Computed values

GFN1-xTB (tight binding) predicts that orthorhombic HfTi3C2N2 [Pmm2] (-1.5% uniaxial deformation along [010]) has a cell volume per atom of 9.8 Å³/atom.